First-principles data

an Ir2 Si1(100) slab (Pnma, #62) (5.3 Å thick film) was studied in LDA, where its E$_{vac}$ − E$_{F}$ equals 5.25 eV.
Within r2SCAN, an Ir2 Zr1(001) slab (I4$_{1}$/amd, #141) (6.2 Å thick film) is found to have an E$_{vac}$ − E$_{F}$ of 4.73 eV.
Within HISS, N substituting for C in a sheet of Nb2CSe2 (1 in 9) (remark: doubtful: the cells may differ in a second way, such as a distortion that only some of them made, so their differences needn't come from the stated change) is found to have an E$_{vac}$ − E$_{F}$ of 5.16 eV.
Within HSE06, an In2 Sn1 Sr1 Zn1(100) slab (I4mm, #107) (7.1 Å thick film) is found to have an E$_{vac}$ − E$_{F}$ of 3.77 eV.
an Al2 C2 Cr3 W1(11$\bar{2}$0) slab (P3m1, #156) (7.2 Å thick film) was studied in PBEsol (remark: doubtful), where its E$_{vac}$ − E$_{F}$ equals 4.12 eV.
Within MS-B86bl, a C1 N2 Zr8(010) slab (C2/m, #12) (11.5 Å thick film) is found to have an E$_{vac}$ − E$_{F}$ of 2.86 eV.
Within r2SCAN+SOC, a Ga1 Hf1 Ti1 Zn1(100) slab (I$\bar{4}$m2, #119) (6.2 Å thick film) is found to have an E$_{vac}$ − E$_{F}$ of 3.96 eV.
Within r2SCAN+SOC, a Cu4 Mo1(110) slab (I4/mmm, #139) (5.4 Å thick film) is found to have an E$_{vac}$ − E$_{F}$ of 4.47 eV.
a Ca4 Se3(11$\bar{2}$0) slab (R$\bar{3}$m, #166) (10.3 Å thick film) was studied in SG4, where its E$_{vac}$ − E$_{F}$ equals 2.47 eV.
Within r2SCAN, a Hf4 Ti1 Zr3(010) slab (Pmn2$_{1}$, #31) (12.6 Å thick film) is found to have an E$_{vac}$ − E$_{F}$ of 3.13 eV.
Within vdW-DF2, a 2D form of Mo2 Nb1 S1 Se5 (Cm, #8) (1-layer slab) is found to have an E$_{vac}$ − E$_{F}$ of 5.69 eV.
a Ga2 Hf1 Zr2(100) slab (P4/mbm, #127) (10.8 Å thick film) was studied in MS-PBEl, where its E$_{vac}$ − E$_{F}$ equals 3.60 eV.